silicon, platinum-nitrogen pair (Pt_Si–N_Si), charge 0, spin 1/2, about C1 symmetry, nucleus: Si with 4 Si at 2.35 to 2.36 Å, 5.98 Å from the atom with the most spin by PBEsol on HSE06 geometries (remark: this charge is never the stable one) → spin density integrated over the atom's Voronoi cell 0.029 electrons